DFT results

HSE predicts that CsOH·3H2O(100) surface [P2_1/c, No. 14] (outermost layer 2 H, subsurface 2 O, from the bulk band edges) has an EA of 0.84 eV.
r²SCAN+rVV10 predicts that cristobalite-like germanium(IV) selenide(101) surface [I-42d, No. 122] (outermost layer a half-occupied layer of Se, subsurface Se and Ge, from the bulk band edges) has an EA of 4.21 eV.